DFT-PBEsol predicts that a Hf4N4Ta(1 0 0) slab (No. 87) (d_slab = 14.0 Å) has a density of states within about 0.2 eV of the Fermi energy of 0.375 states/eV per atom.
DFT-r2SCAN gives a C5OZr6(0 1 0) slab (No. 12) (d_slab = 9.9 Å) a density of states within about 0.2 eV of the Fermi energy of 0.386 states/eV per atom.
DFT-HSE06 gives an InPd2(0 0 1) slab (No. 62) (d_slab = 12.4 Å) a density of states within about 0.2 eV of the Fermi energy of 0.254 states/eV per atom.
SG4 predicts that a CuSi4Ti4(0 1 0) slab (No. 12) (d_slab = 7.2 Å) has a density of states within about 0.2 eV of the Fermi energy of 0.988 states/eV per atom.